First-principles data

1. Nb4VO5 (P4/mmm): DFT (PBEsol) volume 11.8 Å³/atom
2. Lu2W3O12 (R3): DFT (r2SCAN) volume 22.2 Å³/atom